At the r2SCAN+rVV10 level, CrPSe3 (Pnma, No. 62) shows an electron occupation of the 3d subshell per chromium atom of 4.8, a Cr 3d-band center vs. VBM (occupied states) of -2.15 eV, an electron occupation of the 3p subshell per phosphorus atom of 2.9, an electron occupation of the 4p subshell per selenium atom of 4.4 and a Se 4p-band center vs. VBM (occupied states) of -3.24 eV.
According to r2SCAN+U+rVV10, Na2LiCuBr5 (Cmc21) has an electron occupation of the 3d subshell per copper atom of 9.5, a Cu 3d-band center vs. VBM (occupied states) of -3.35 eV, an electron occupation of the 4p subshell per bromine atom of 5.6 and a Br 4p-band center vs. VBM (occupied states) of -1.78 eV.
According to r2SCAN+rVV10, Pb2As3O6Cl (Pnma, No. 62) has an electron occupation of the 6s subshell per lead atom of 1.9, a Pb 6s-band center vs. VBM (occupied states) of -5.51 eV, an electron occupation of the 6p subshell per lead atom of 1.0, a Pb 6p-band center vs. VBM (occupied states) of -3.08 eV, an electron occupation of the 4s subshell per arsenic atom of 1.4 and an As 4s-band center vs. VBM (occupied states) of -7.16 eV.
According to r2SCAN+U, PbIn2NpCl8 (lead indium neptunium chloride) (P2/m, No. 10) has an electron occupation of the 6d subshell per neptunium atom of 2.1, an electron occupation of the 5f subshell per neptunium atom of 3.8, a Np 5f-band center vs. VBM (occupied states) of -2.00 eV, an electron occupation of the 3p subshell per chlorine atom of 5.4 and a Cl 3p-band center vs. VBM (occupied states) of -2.82 eV.
According to r2SCAN, intermetallic YSc2MgIn4 (R-3m, No. 166) has an electron occupation of the 4d subshell per yttrium atom of 2.3, an occupied Y 4d band center relative to the Fermi level of -2.09 eV, an electron occupation of the 3d subshell per scandium atom of 1.8, an occupied Sc 3d band center relative to the Fermi level of -1.74 eV, an electron occupation of the 5s subshell per indium atom of 1.3 and an occupied In 5s band center relative to the Fermi level of -5.91 eV.
According to r2SCAN, CaRh2GaP (calcium rhodium gallium phosphide) (I4mm, No. 107) has an electron occupation of the 3p subshell per phosphorus atom of 3.7 and an occupied P 3p band center relative to the Fermi level of -4.81 eV.
At the r2SCAN level, Ba3Pd3Sn (Cmcm) shows an electron occupation of the 5p subshell per tin atom of 3.4 and an occupied Sn 5p band center relative to the Fermi level of -2.02 eV.
According to r2SCAN, LaAgSi (P63mc) has an electron occupation of the 3p subshell per silicon atom of 3.3 and an occupied Si 3p band center relative to the Fermi level of -2.07 eV.
According to r2SCAN, intermetallic RhIr (R-3m, No. 166) has an electron occupation of the 4d subshell per rhodium atom of 8.1, an occupied Rh 4d band center relative to the Fermi level of -3.32 eV, an electron occupation of the 5d subshell per iridium atom of 7.8 and an occupied Ir 5d band center relative to the Fermi level of -3.79 eV.
According to r2SCAN+U, BaV2SbO8 (P-3, No. 147) has an electron occupation of the 5p subshell per barium atom of 5.9, an occupied Ba 5p band center relative to the Fermi level of -13.73 eV, an electron occupation of the 3d subshell per vanadium atom of 3.0, an occupied V 3d band center relative to the Fermi level of -6.01 eV, an electron occupation of the 5s subshell per antimony atom of 0.9 and an occupied Sb 5s band center relative to the Fermi level of -9.36 eV.
At the r2SCAN level, Sr2NiCu3Sn4 (P-4m2) shows an electron occupation of the 3d subshell per nickel atom of 9.0, an occupied Ni 3d band center relative to the Fermi level of -1.58 eV, an electron occupation of the 3d subshell per copper atom of 9.8, an occupied Cu 3d band center relative to the Fermi level of -3.26 eV, an electron occupation of the 5s subshell per tin atom of 1.6 and an occupied Sn 5s band center relative to the Fermi level of -7.47 eV.
According to r2SCAN, intermetallic LaPt3Ga5 (Pnma, No. 62) has an electron occupation of the 4s subshell per gallium atom of 1.1, an occupied Ga 4s band center relative to the Fermi level of -6.86 eV, an electron occupation of the 4p subshell per gallium atom of 2.1 and an occupied Ga 4p band center relative to the Fermi level of -3.99 eV.